First-principles data

r2SCAN-L predicts that 1T-tantalum disulphide has a density of states N(E) averaged over approximately E_F ± 0.4 eV of 0.475 states/eV per atom.
DFT-HSE06 predicts that the (11-20) surface of Fe5Co (P-3m1) (7.9 Å film) has a net spin moment of 2.69 μB per atom.
DFT-r2SCAN gives Pb at the Ag position in silver mercury aluminum telluride AgHg2AlTe4 (I-42m, No. 121) (1 of 4 replaced) (remark: doubtful) a substitution energy of 0.57 eV.
DFT (LDA) gives Ca2Y2Au3 intermetallic (R-3m, No. 166) a volume of 24.0 Å3/atom.
PET-OMAD-S+D3(BJ) (machine-learned potential) gives ZrSn4S10 (C2/m) a bulk modulus B_0 of 44 GPa.
DFT-HSE06 predicts that a neutral Cu interstitial defect in dicalcium plumbide (Ca2Pb) (Pnma, No. 62) (24 atoms/cell) has a calculated energy gap between occupied and unoccupied states of 0.000 eV.
DFT-PBEsol gives BrClCs2O6U2 (Pm, No. 6) a polycrystalline shear wave velocity of 1.558 km/s and an elastic Debye temperature θ_D of 181.3 K.
SevenNet-0 (machine-learned potential) predicts that the (100) surface of LaCu2GaSn (P4/nmm) (6.6 Å film) (remark: doubtful: the cells may differ in a second way, such as a distortion that only some of them made, so their differences needn't come from the stated change) has a specific surface energy of 0.88 J m-2.